DFT results

PBE predicts that the (101) Ga4Mo2Sc surface (I4/mmm) (d_slab = 4.1 Å) (remark: doubtful: it includes the strain energy of another functional's geometry) has a surface energy of 1.14 J/m².
SevenNet-0 (machine-learned potential) gives the (11-20) surface of NiGe (R-3m) (8.4 Å film) a surface energy of 0.65 J/m².
PBEsol predicts that the (010) ZnPbO2 surface (P21/m) (d_slab = 16.5 Å) (remark: doubtful: the cells may differ in a second way, such as a distortion that only some of them made, so their differences needn't come from the stated change) has a surface energy of 0.28 J/m².
PBEsol predicts that the (11-20) surface of CoNiSi4 (R-3m) (5.7 Å film) has a surface energy of 1.85 J/m².
MACE-MPA-0 (machine-learned potential) predicts that the (11-20) NiAs-type nickel bismuthide surface (d_slab = 10.3 Å) has a surface energy of 0.80 J/m².
PBE predicts that the (010) ordered AlP0.4As0.6 surface (Cm) (d_slab = 4.0 Å) (remark: doubtful: it includes the strain energy of another functional's geometry) has a surface energy of 0.64 J/m².
PBEsol gives the (001) Ti2FeS4 surface (C2/m) (d_slab = 10.1 Å) (remark: doubtful) a surface energy of 1.71 J/m².
PBEsol gives the (11-20) LuRbOS surface (R3m) (d_slab = 7.4 Å) (remark: doubtful: it includes the strain energy of another functional's geometry) a surface energy of 0.45 J/m².
PBE predicts that the (110) B2 ruthenium aluminide surface (d_slab = 8.5 Å) has a surface energy of 2.22 J/m².
PBE predicts that the (0001) alpha-hafnium surface (d_slab = 7.6 Å) has a surface energy of 1.79 J/m².
PBE gives the (110) surface of MgCd (Pmma) (6.9 Å film) a surface energy of 0.67 J/m².
r2SCAN predicts that a (101) slab of ditantalum silicide (Ta2Si) (I4/mcm) (d_slab = 9.7 Å) (remark: doubtful: it includes the strain energy of another functional's geometry) has a surface energy of 2.74 J/m².
PET-MAD-S 1.6 (machine-learned potential) gives the (11-20) ordered Mg0.25Zn0.75S surface (P3m1) (d_slab = 9.6 Å) a surface energy of 0.51 J/m².
PBEsol gives the (10-10) surface of MnPdGe (P-62m) (10.1 Å film) a surface energy of 1.60 J/m².
PBE gives a (11-20) slab of lithium zinc antimonide (LiZnSb) (P63mc) (d_slab = 4.3 Å) (remark: doubtful: it includes the strain energy of another functional's geometry) a surface energy of 0.56 J/m².
PET-OMat-S (machine-learned potential) predicts that the (11-20) ordered Ga0.25Al0.75N surface (P3m1) (d_slab = 4.7 Å) has a surface energy of 2.16 J/m².